Relaxed structures from a DFT study of SiH2(NEt2)2 adsorbed on a free monolayer of WSe2

They can include metastable forms and reference structures, such as a clean host or a free molecule. Learned potentials proposed many of the starting structures, and made any amorphous part.

A slab (C8H22N2Se32SiW16), relaxed in r2SCAN+rVV10 with the first atom held:
81
Lattice="13.1999 0 0 -6.5999 11.4314 0 0 0 27" pbc="T T F"
Se 1.65 0.953 5
Se 4.949 0.955 4.998
Se 8.249 0.954 4.998
Se 11.552 0.954 4.998
Se 0.004 3.811 4.998
Se 3.302 3.812 5.001
Se 6.6 3.811 5
Se 9.9 3.812 4.997
Se -1.651 6.671 4.998
Se 1.649 6.668 4.998
Se 4.951 6.669 4.998
Se 8.249 6.667 5.001
Se -3.301 9.525 4.999
Se 0.001 9.526 4.997
Se 3.3 9.528 4.996
Se 6.601 9.526 5
W 0 1.906 6.665
W 3.3 1.906 6.664
W 6.599 1.906 6.664
W 9.902 1.906 6.661
W -1.646 4.766 6.66
W 1.652 4.764 6.665
W 4.951 4.765 6.666
W 8.249 4.761 6.665
W -3.3 7.621 6.665
W 0 7.622 6.663
W 3.299 7.623 6.66
W 6.599 7.621 6.665
W -4.949 10.479 6.665
W -1.649 10.479 6.66
W 1.65 10.479 6.662
W 4.949 10.48 6.663
Se 1.651 0.953 8.33
Se 4.948 0.95 8.326
Se 8.252 0.953 8.326
Se 11.549 0.954 8.329
Se 0 3.812 8.328
Se 3.302 3.811 8.333
Se 6.598 3.809 8.332
Se 9.908 3.812 8.321
Se -1.65 6.668 8.329
Se 1.651 6.671 8.328
Se 4.945 6.674 8.325
Se 8.248 6.666 8.331
Se -3.296 9.528 8.326
Se 0 9.528 8.327
Se 3.3 9.527 8.327
Se 6.598 9.527 8.328
H 8.413 2.89 10.86
H 8.421 4.642 10.873
H 6.702 1.447 10.968
H 5.611 5.492 11.013
H 6.553 7.59 11.004
H -4.941 9.348 11.064
H -4.135 7.778 11.218
H 5.16 2.12 11.505
C 8.429 3.763 11.528
H 10.589 3.709 11.673
C -4.819 8.475 11.709
C 6.075 1.627 11.845
C 7.029 7.821 11.962
H 5.806 0.655 12.265
N 7.226 3.784 12.348
C 9.721 3.765 12.336
Si 6.221 5.171 12.336
H 6.37 8.548 12.46
H -4.35 8.816 12.634
N 7.119 6.579 12.718
C 6.798 2.495 12.872
H 9.796 4.679 12.928
H 9.765 2.913 13.017
H 7.67 1.958 13.262
H 5.142 4.824 13.307
H 6.137 2.672 13.724
H 8.822 6.958 13.898
C 7.773 6.658 14.02
H 7.802 5.645 14.434
H 7.105 8.629 14.66
C 7.084 7.595 15.006
H 6.041 7.305 15.146
H 7.585 7.561 15.976

A slab (C8H22N2Se32SiW16), relaxed in r2SCAN+rVV10 with the first atom held:
81
Lattice="13.1999 0 0 -6.5999 11.4314 0 0 0 27" pbc="T T F"
Se 1.65 0.953 5
Se 4.946 0.947 4.995
Se 8.252 0.949 4.995
Se 11.549 0.952 5
Se -0.004 3.809 5.003
Se 3.292 3.807 4.994
Se 6.6 3.806 4.988
Se 9.9 3.808 5
Se -1.651 6.664 5.001
Se 1.647 6.666 5
Se 4.946 6.668 4.991
Se 8.249 6.667 4.994
Se -3.301 9.523 4.997
Se -0.003 9.522 4.998
Se 3.298 9.523 4.998
Se 6.598 9.527 4.995
W -0.001 1.903 6.666
W 3.299 1.904 6.662
W 6.598 1.9 6.654
W 9.897 1.903 6.665
W -1.654 4.761 6.668
W 1.648 4.761 6.665
W 4.946 4.758 6.65
W 8.246 4.761 6.658
W -3.302 7.619 6.662
W -0.002 7.619 6.665
W 3.299 7.617 6.663
W 6.597 7.619 6.656
W -4.95 10.477 6.66
W -1.652 10.476 6.663
W 1.646 10.477 6.66
W 4.949 10.478 6.662
Se 1.651 0.949 8.328
Se 4.951 0.951 8.325
Se 8.245 0.951 8.326
Se 11.547 0.95 8.33
Se -0.002 3.809 8.331
Se 3.302 3.81 8.326
Se 6.592 3.804 8.312
Se 9.892 3.81 8.332
Se -1.654 6.668 8.332
Se 1.648 6.667 8.33
Se 4.954 6.655 8.318
Se 8.244 6.669 8.321
Se -3.303 9.524 8.328
Se -0.002 9.524 8.329
Se 3.295 9.527 8.323
Se 6.602 9.525 8.322
H 4.706 8.45 10.572
H 7.46 5.258 10.748
H 3.374 6.543 10.961
H 7.22 2.816 11.219
H 9.537 5.971 11.223
H 6.3 8.174 11.243
H 5.894 4.875 11.418
H 2.482 8.827 11.446
C 5.266 8.432 11.513
H 5.672 10.557 11.454
H -4.251 7.603 11.564
C 6.962 4.917 11.667
H 1.319 7.569 11.856
C 7.456 3.519 12.021
C -3.81 6.71 12.015
C 3.375 6.923 11.997
C 2.293 7.989 12.121
C 5.246 9.821 12.142
H 8.538 3.501 12.164
H -2.824 6.971 12.405
N 4.712 7.374 12.351
H 4.229 10.128 12.389
H 3.125 6.074 12.638
N 7.135 5.9 12.726
H 6.984 3.166 12.94
C 8.504 6.176 13.137
H 2.241 8.376 13.141
H 5.835 9.836 13.061
Si 5.739 6.568 13.466
H 8.972 5.278 13.565
H 8.463 6.91 13.945
H 4.847 5.547 14.084
H 6.298 7.477 14.502

A slab (C8H22N2Se32SiW16), relaxed in r2SCAN+rVV10 with the first atom held:
81
Lattice="13.1999 0 0 -6.5999 11.4314 0 0 0 27" pbc="T T F"
Se 1.65 0.953 5
Se 4.953 0.954 5.001
Se 8.252 0.954 5.006
Se 11.55 0.953 5.007
Se 0.005 3.809 5.002
Se 3.304 3.811 5.003
Se 6.603 3.809 5.003
Se 9.903 3.809 5.002
Se -1.645 6.67 4.999
Se 1.653 6.667 5.002
Se 4.953 6.667 5.002
Se 8.252 6.669 5
Se -3.299 9.527 4.999
Se 0.006 9.527 5.002
Se 3.302 9.527 5.004
Se 6.6 9.526 5.003
W 0.002 1.906 6.668
W 3.302 1.905 6.665
W 6.601 1.905 6.671
W 9.9 1.906 6.672
W -1.644 4.766 6.663
W 1.654 4.763 6.668
W 4.953 4.763 6.667
W 8.254 4.765 6.665
W -3.297 7.622 6.663
W 0.004 7.622 6.666
W 3.302 7.62 6.665
W 6.602 7.621 6.667
W -4.948 10.479 6.666
W -1.648 10.478 6.663
W 1.653 10.48 6.67
W 4.952 10.478 6.669
Se 4.948 0.948 8.328
Se 1.653 0.953 8.331
Se 8.248 0.953 8.339
Se 11.551 0.953 8.335
Se 0.002 3.812 8.332
Se 3.304 3.808 8.333
Se 6.605 3.813 8.332
Se 9.908 3.818 8.327
Se -1.647 6.67 8.329
Se 1.653 6.669 8.332
Se 4.951 6.668 8.331
Se 8.256 6.671 8.329
Se -3.297 9.526 8.329
Se 0.001 9.527 8.333
Se 3.303 9.521 8.331
Se 6.603 9.526 8.333
H 9.861 1.827 10.932
H 6.026 2.012 10.887
H 8.62 3.056 10.916
H 3.35 11.067 11.095
H 5.319 4.199 11.199
H 7.573 5.27 11.19
H 6.29 6.49 11.213
H 1.721 10.394 11.201
C 9.194 2.405 11.587
C 6.757 5.686 11.787
C 2.596 10.686 11.787
H 10.699 3.915 11.962
C 5.736 4.604 12.127
N 8.259 1.518 12.263
Si 6.598 1.938 12.259
H 3.008 9.792 12.262
C 10.017 3.274 12.529
H 4.891 5.053 12.666
H 7.19 6.131 12.685
C 8.815 0.301 12.83
N 6.293 3.499 12.891
H 5.957 0.848 13.049
H 9.361 3.91 13.126
H 10.618 2.667 13.208
H 9.695 0.543 13.441
H 1.474 11.308 13.512
C 6.592 3.768 14.292
H 7.139 4.714 14.388
H 7.281 2.993 14.646
H 4.659 4.576 14.876
H 4.831 2.838 15.135
C 5.355 3.794 15.184
H 5.632 3.985 16.223

The free adsorbate (C8H22N2Si), relaxed in r2SCAN+rVV10:
33
C8H22N2Si
Si -1.292 -0.057 -0.365
H -1.831 0.32 -1.701
H -2.406 -0.422 0.559
C 2.17 -1.369 -0.383
C 0.888 -1.5 -1.197
N -0.32 -1.466 -0.382
C -0.687 -2.718 0.261
C -1.38 -3.709 -0.67
H 2.193 -0.407 0.131
H 2.243 -2.157 0.369
H 3.049 -1.44 -1.027
H 0.842 -0.681 -1.924
H 0.913 -2.425 -1.787
H 0.21 -3.181 0.69
H -1.348 -2.494 1.102
H -0.758 -3.946 -1.535
H -2.32 -3.291 -1.036
H -1.598 -4.644 -0.15
C 0.989 3.11 -0.931
C -0.408 2.588 -0.617
N -0.407 1.331 0.116
C 0.205 1.349 1.439
C -0.499 2.259 2.439
H 1.568 2.359 -1.472
H 1.539 3.374 -0.026
H 0.926 4.009 -1.548
H -0.968 3.362 -0.073
H -0.949 2.423 -1.551
H 0.203 0.321 1.816
H 1.262 1.634 1.366
H -0.443 3.306 2.138
H -1.552 1.988 2.529
H -0.034 2.175 3.423
